First-principles data

[GFN1-xTB (tight binding)] ZrWMo2S8 in P-6m2, neutral S vacancy (site 4 of 4), 36-atom cell (remark: doubtful: it relaxed to a cell whose proportions differ from the given one's by over 8%): electronic density of states near the Fermi level (within about 0.4 eV) = 0.348 states/eV per atom
[r²SCAN] CuPN2 in I-42d, Se substitutional on N, substitution level 1/20 (remark: doubtful: the cell isn't fully relaxed): net spin magnetization integrated over the cell = 1 Bohr magnetons, largest local spin magnetic moment μ_spin = 0.209 Bohr magnetons
[r²SCAN] W2AgCuAl8 in P312: a-axis lattice constant = 4.960 Å, lattice parameter c = 8.543 Å
[GGA-PBEsol] Mg6MnO8 in Fm-3m, neutral O vacancy defect (5-fold site), cell size N_atoms = 30: net spin magnetization integrated over the cell = 6 Bohr magnetons, largest local spin magnetic moment μ_spin = 2.828 Bohr magnetons
[HISS] BaAg4Sb2 in P42/mnm, (100) surface, 4.2 Å film: calculated electronic band gap = 0.00 eV
[r²SCAN] SrNi6P2 in P4/mmm, neutral Ni interstitial, 36-atom simulation cell, with respect to the elemental phases: defect formation energy = 1.45 eV
[DFT-LDA] Sb4Te3 in C2/m, Pb substitutional on Sb (site 4 of 4), substitution level 1/24: energy of substitution = -0.44 eV
[r²SCAN] GaB2P3 in P3m1, Mg substituting for Ga (site 1 of 2), 1 in 8: a-axis lattice constant = 3.385 Å, lattice parameter c = 17.27 Å, ⟨dNN⟩ (dopant site, 4-fold coordination) = 2.376 Å, relative variation of the volume per atom = -0.315 %
[r²SCAN] Y11ScPd2Ni2 in Pm, two widely spaced dopants: pair interaction energy E_int (negative values indicate attraction) = -0.105 eV
[r²SCAN] YNpSb2 in P4/mmm (remark: doubtful): incompressibility = 60 GPa
[HSE] Ti2TaSi6 in C222, Hf substitutional on Ta, substitution level 1/4: electronic density of states near the Fermi level (within about 0.4 eV) = 0.262 states/eV per atom
[GGA-PBEsol] Y3Ag2Ga in P4/mmm: electronic density of states near the Fermi level (within about 0.4 eV) = 0.770 states/eV per atom
[HSE] Y2TeSe in P6_3/mmc, neutral Te antisite on the Se site, 32-atom simulation cell, with respect to the elemental phases (remark: doubtful: it includes the strain energy of another functional's geometry): defect formation energy = 1.06 eV
[GGA-PBEsol] HfTi3Zn8 in P3m1, neutral Zn antisite on the Ti site (next to 4 Ti and 12 Zn), 36-atom simulation cell, with respect to the elemental phases: defect formation energy = 0.81 eV
[r²SCAN+rVV10] InAlS3 in Cmc2_1: cell volume per atom = 22.3 Å^3/atom
[HSE] Ti4GeC2P in P-6m2, neutral Ti vacancy defect (site 1 of 2), cell size N_atoms = 32: electronic density of states near the Fermi level (within about 0.4 eV) = 0.343 states/eV per atom